an O vacancy with added 2 H near the interface of amorphous Al2O3 on amorphous InGaZn4O7 (0.4 Å into the amorphous Al2O3 from interface 2) was studied in HSE06 (remark: one site in one model; a metastable level; includes a wider rearrangement of the stack; this method missed its lab check), where its transition level above valence band of amorphous InGaZn4O7 (+1/0) equals 1.56 eV.

a-HfO₂/a-InGaZn₄O₇ interface with a nearby oxygen vacancy (2.0 Å from interface 2 in a-InGaZn₄O₇, coordinated by 1 Ga, 1 In and 2 Zn) was studied in r2SCAN (remark: one site in one model; a metastable level in HSE06; the glass itself may hold the carrier; includes a wider rearrangement of the stack; not converged with the cell's size; the same calculation in HSE06 missed its lab check), where its transition level above valence band of amorphous InGaZn4O7 (+1/0) equals 1.01 eV.